r2SCAN+rVV10 predicts that FeRhO3 in R-3, #148 has a net magnetization of 0.00 Bohr magnetons per atom. r²SCAN predicts that CsTl2F3 in P-3m1 has a mass per unit volume of 7.11 g/cm^3, an energy relative to competing phases of 52 meV/atom and a cohesive energy E_c of 3.41 eV/atom. the learned potential PET-OMATPES, at its own relaxed structure and not DFT's gives Gd2U3O12 in P-3m1 a mean atomic volume of the MLFF-optimized structure of 13.80 Å^3/atom, a formation energy ΔE_f with structures relaxed and evaluated by a machine-learned interatomic potential of -3.396 eV/atom and a machine-learned force field energy above the hull of competing phases at MLFF-optimised geometries of 93 meV/atom. GGA-PBE gives La3Ni4Zn4 in Immm, #71 a shear modulus of elasticity of 19.2 GPa and an E of 53 GPa. PBE0 predicts that strontium fluoroiodide (SrIF) in P4/nmm, #129 has a net magnetization of 0.00 Bohr magnetons per atom. r2SCAN+U gives Ni2O(SO4) in I41/amd, #141 a maximum local magnetic moment of 1.69 μ_B, a μ_0M_s of 0.00 T and an energy of the lowest non-ferromagnetic order relative to the ferromagnetic state of -2 meV per magnetic atom. r2SCAN+rVV10 gives YNBr in C2/m, #12 a mass per unit volume of 4.76 g/cm^3 and a cohesive energy E_c of 5.32 eV/atom. r2SCAN+U gives Sr3CoO4Cl in P4mm, #99 a maximum local magnetic moment of 2.72 μ_B, a μ_0M_s of 0.00 T and an energy of the lowest non-ferromagnetic order relative to the ferromagnetic state of -248 meV per magnetic atom. HSE06 gives RbCu2TaTe4 in P2, #3 a theoretical VBM–CBM gap of 1.83 eV. HSE06 gives K2YScSe4 in R-3m, #166 a theoretical VBM–CBM gap of 2.51 eV. r²SCAN predicts that Tl2HgSnS4 in I-42m, #121 has a net magnetization of 0.00 Bohr magnetons per atom. r²SCAN predicts that GdPd8Bi in P4/m, #83 has a mass per unit volume of 11.97 g/cm^3, an energy relative to competing phases of 34 meV/atom, a cohesive energy E_c of 4.33 eV/atom and a Fermi-level density of states of 0.44 per eV per atom. r2SCAN+rVV10 gives NaZnAs in P-6m2, #187 a formation energy from the elements of -0.48 eV/atom. HSE06 gives SrAuCl in Pnma, #62 a theoretical VBM–CBM gap of 1.45 eV. r²SCAN predicts that NaRaAs in P-62m has a r2SCAN electronic dielectric constant of 8.04. r²SCAN gives W5SiB2 in I4/mcm a shear modulus of elasticity of 163 GPa and an E of 419 GPa. r2SCAN+rVV10 predicts that Mn2CuGa in P4/nmm, #129 has a cell volume per atom of 13.4 Å^3/atom. HSE06 gives RuPSe in P21/c a theoretical VBM–CBM gap of 0.82 eV. r2SCAN+rVV10 predicts that LaLuS3 in Pnma has a cell volume per atom of 22.9 Å^3/atom. r2SCAN+rVV10 gives MgCrV2O6 in R3, #146 a cell volume per atom of 9.7 Å^3/atom. r²SCAN gives Co4Pt in P-3m1, #164 a cell volume per atom of 11.9 Å^3/atom. r²SCAN gives K2Pd3Pb4 in R-3m a cell volume per atom of 27.1 Å^3/atom. r²SCAN gives zinc-blende CdTe in F-43m a r2SCAN electronic dielectric constant of 7.45. In experiments on it, the electronic permittivity is 7.1 (zincblende, 300 K). r2SCAN+rVV10 predicts that Sr2CuO4 in I4/mmm, #139 has a cell volume per atom of 12.8 Å^3/atom.